Calculated properties

* Si₃B₄ [P1̄]: DFT-r2SCAN E_form 0.0 eV/atom
* BaCu₃SbO₅ [P4/nmm]: DFT-r2SCAN ρ 4.61 g/cc, decomposition energy ΔEd (compound minus competing phases) 320 meV/atom, atomisation energy per atom 4.20 eV/atom
* SrInO₂(NO₂) [P1̄]: DFT-r2SCAN E_form -1.7 eV/atom
* Cs2SiF6 [Fm-3m], (331) surface: DFT-r2SCAN E_surf 0.2 J/m^2